Computed values

HSE06 run on LaCuSe2 in P3m1 finished: calculated least direct gap = 2.52 eV
HSE06+D3 run on TlAlSe2 in I-4m2 finished: calculated least direct gap = 2.45 eV, density = 6.49 g/cm³
HSE06 run on Ba2YAlPo5 in Cmc21 finished: calculated least direct gap = 1.14 eV
r2SCAN run on Sc3AlO6 in R-3 finished: calculated least direct gap = 5.04 eV